Computed values

Task: estimate the r2SCAN+rVV10 result for rhombohedral LaSb3O14P2 [R-3m].
Answer: rigidity modulus 48 GPa and Young's modulus 127 GPa

Q: What does r2SCAN+U give for cubic KMn2P3O12 [P213]?
A: The rigidity modulus is 75 GPa and the Young's modulus is 183 GPa.

Q: What does DFT-r2SCAN give for Y2HfN3 [P-3m1]?
A: The rigidity modulus is 151 GPa and the Young's modulus is 363 GPa.

Task: estimate the r2SCAN+rVV10 result for monoclinic Ga4In2SeS5 [Cc].
Answer: rigidity modulus 20 GPa and Young's modulus 49 GPa